Calculations on the 8-formula-unit CaTiO3 perovskite supercell with 1 Ta substituted for Ti and 1 N for O (most stable configuration found, fully relaxed, P1 symmetry, pseudocubic a ≤ b ≤ c) with PBEsol on r²SCAN+rVV10 geometries (remark: not checked against measurements) yield an avg. Ta Born effective charge (BEC, aa component) of 7.28 e, a site-averaged b-axis Born effective charge of tantalum of 7.37 e, a site-averaged BEC of Ta along c of 8.85 e, an avg. O Born effective charge (BEC, aa component) of -3.14 e, a site-averaged b-axis Born effective charge of oxygen of -3.15 e and a site-averaged BEC of O along c of -3.04 e.
Calculations on Zr(NMe2)4 adsorbed on Si(100)-(2×1), with one F on each dimer atom (adsorbed as the whole molecule, 0.85 per square nanometre) with rev-vdW-DF2//r²SCAN+rVV10 (remark: not checked against measurements; at best metastable, as a reacted form is lower in r2SCAN+rVV10) yield an adsorption energy, negative when adsorption is favourable of -1.30 eV.